{"compound": "cubic AlLa4Te3 (100)", "space_group": "#221", "method": "RPBE", "ΔE_N (RPBE) [eV]": -1.19}
{"compound": "Fe3GaB", "space_group": "C2/m", "system": "(001) surface", "method": "RPBE", "ΔE_N (RPBE) [eV]": 0.10}
{"compound": "La12NiBi6Se5", "space_group": "C2/m", "system": "(132) surface", "method": "RPBE", "ΔE_N (RPBE) [eV]": -1.74}
{"compound": "hexagonal Co3GaY2 (10-12)", "space_group": "#194", "method": "RPBE", "ΔE_N (RPBE) [eV]": -1.28}
{"compound": "orthorhombic Co2ScSi2Ti (011)", "space_group": "#31", "method": "RPBE", "ΔE_N (RPBE) [eV]": -1.38}
{"compound": "LiUO3", "space_group": "R3c", "system": "(11-20) surface", "method": "RPBE", "ΔE_N (RPBE) [eV]": 2.67}
{"compound": "NiAs-type ScTe", "space_group": "P63/mmc", "system": "(10-10) surface", "method": "RPBE", "ΔE_N (RPBE) [eV]": -1.15}
{"compound": "Y5CSe4", "space_group": "I4/m", "system": "(001) surface", "method": "RPBE", "ΔE_N (RPBE) [eV]": -1.02}
{"compound": "cubic CaLaTl2 (110)", "space_group": "#225", "method": "RPBE", "ΔE_N (RPBE) [eV]": -0.16}
{"compound": "tetragonal O4Ti5 (130)", "space_group": "#87", "method": "RPBE", "ΔE_N (RPBE) [eV]": -2.82}
{"compound": "La2Ir3Ga", "space_group": "R-3m", "system": "(0001) surface", "method": "RPBE", "ΔE_N (RPBE) [eV]": -0.93}
{"compound": "hexagonal Er2IrOs3", "space_group": "#194", "method": "RPBE", "remark": "−0.73 eV on another face", "ΔE_N (RPBE) [eV]": -1.32}
{"compound": "cubic Al12Nb", "space_group": "#204", "method": "RPBE", "remark": "−1.22 eV and −0.68 eV on other faces", "ΔE_N (RPBE) [eV]": -1.16}
{"compound": "tetragonal In3Sr5 (001)", "space_group": "#140", "method": "RPBE", "ΔE_N (RPBE) [eV]": -0.58}
{"compound": "rhombohedral Al5Fe3Ni2 (11-20)", "space_group": "#166", "method": "RPBE", "ΔE_N (RPBE) [eV]": -1.24}
{"compound": "tetragonal Fe5Sn7 (101)", "space_group": "#107", "method": "RPBE", "ΔE_N (RPBE) [eV]": -0.04}
{"compound": "Ta2WB2", "space_group": "Pmmn", "method": "RPBE", "remark": "−1.70 eV and −1.72 eV on other faces", "ΔE_N (RPBE) [eV]": -2.53}
{"compound": "monoclinic C10CaThY6 (001)", "space_group": "#6", "method": "RPBE", "ΔE_N (RPBE) [eV]": -1.06}
{"compound": "orthorhombic C5La4 (201)", "space_group": "#55", "method": "RPBE", "ΔE_N (RPBE) [eV]": -1.51}
{"compound": "triclinic Ca6CoGaLu4Ni15Si3 (100)", "space_group": "#2", "method": "RPBE", "ΔE_N (RPBE) [eV]": -0.89}
{"compound": "Ti2Rh6B", "space_group": "Fm-3m", "system": "(111) surface", "method": "RPBE", "ΔE_N (RPBE) [eV]": -0.15, "ΔE_O (RPBE) [eV]": -0.55, "RPBE adsorption energy difference E_ads(N) − E_ads(O) [eV]": 0.40}
{"compound": "NbCoSi", "space_group": "Pnma", "method": "RPBE", "remark": "−1.75 eV on another face", "ΔE_N (RPBE) [eV]": -0.88}
{"compound": "monoclinic SiTe4Y5 (31-2)", "space_group": "#12", "method": "RPBE", "ΔE_N (RPBE) [eV]": -0.88}
{"compound": "A15 Mo3Pt", "space_group": "#223", "system": "slab: large", "method": "RPBE", "remark": "−1.85 eV and −2.03 eV on other faces", "ΔE_N (RPBE) [eV]": -1.62}
{"compound": "orthorhombic Mn4N3 (201)", "space_group": "#65", "method": "RPBE", "ΔE_N (RPBE) [eV]": -0.19}
{"compound": "orthorhombic GeSc4Te3 (201)", "space_group": "#65", "method": "RPBE", "ΔE_N (RPBE) [eV]": -0.48}
{"compound": "tetragonal MoNb2O3 (100)", "space_group": "#123", "method": "RPBE", "ΔE_N (RPBE) [eV]": -1.54}
{"compound": "trigonal Li7PZn (0001)", "space_group": "#156", "method": "RPBE", "ΔE_N (RPBE) [eV]": -0.62}
{"compound": "orthorhombic Sn2Zr (131)", "space_group": "#70", "method": "RPBE", "ΔE_N (RPBE) [eV]": -0.92}
{"compound": "trigonal Ir11La4 (0001)", "space_group": "#164", "system": "slab: large", "method": "RPBE", "ΔE_N (RPBE) [eV]": -0.71, "ΔE_O (RPBE) [eV]": -1.17, "RPBE adsorption energy difference E_ads(N) − E_ads(O) [eV]": 0.46}
{"compound": "orthorhombic AlLuRu (101)", "space_group": "#62", "method": "RPBE", "ΔE_N (RPBE) [eV]": -0.89}
{"compound": "orthorhombic Ni14SiV (011)", "space_group": "#47", "method": "RPBE", "ΔE_N (RPBE) [eV]": -0.57}